| Crystal | Symmetry | Functional | Remark | Energy of formation [eV per atom] | experiment |
|---|---|---|---|---|---|
| scheelite-type MoSrO₄ | I4₁/a | r2SCAN | - | -2.77 | formation enthalpy = -370 kcal/mol (298 K) |
| TiNb₂HfO₈ | Pmmm | PBE | doubtful: it includes the strain energy of another functional's geometry | -2.83 | - |
| GaAlIn₂O₆ | Pm | PBE+D3(BJ) | doubtful: it includes the strain energy of another functional's geometry | -2.01 | - |
| SrCsCl₃ | Cmcm | MACE-MPA-0 (machine-learned potential) | - | -2.42 | - |
| W₂Nb₂SSe₇ | Pm | r2SCAN+D3(BJ) | - | -0.82 | - |
| CuPt-ordered AlGaAs₂ | - | MACE-MPA-0 (machine-learned potential) | - | -0.42 | - |
| GeBi₂Te₄ | R3m | rev-vdW-DF2 | - | -0.17 | GeBi2Te4 (R-3m): formation enthalpy = -149.8 kJ/mol (298 K, EMF) |
| PdPtGe₂ | Pmn2₁ | PBE | doubtful: it includes the strain energy of another functional's geometry | -0.40 | - |